DFT results

## Pt(111)/m-HfO2(010)/Pt(111) MIM stack, Pt atom (bonded to 1 F at 2.24 Å and 9 Pt at 2.65 to 3.02 Å; bonded to the added F; 0.3 Å into the electrode from the electrode's outer plane) at interstitial F (1.9 Å into the monoclinic HfO2(010) from the electrode's outer plane) in a stack
LAK ΔSCF on r2SCAN geometries results
remark: atoms' shifts narrowly missed their lab check; one small model of the interface
core-level Pt 4f binding-energy shift (relative to the same atom without the defect): 0.06 eV